[DFT (PBE)] Ti2MoWCN (Imm2), biaxial ε∥ = +1%, (001) plane: longest C bond length in the first coordination shell = 2.160 angstrom, ε⊥ (normal to the (001) plane) = -0.998 %